Calculated properties

the reaction CH2CH* → C2H2* + H* on Si-terminated HfSi(210) (axes b < c < a) | harmonic transition-state theory on rev-vdW-DF2 (remark: this method missed its lab check on barriers) | log10 of the forward rate constant in s⁻¹ (200 °C) 3.6 | log10 of the forward rate constant in s⁻¹ (300 °C) 5.3 | log10 of the forward rate constant in s⁻¹ (400 °C) 6.4 | log10 of the backward rate constant in s⁻¹ (300 °C, per site at unit coverages) 6.8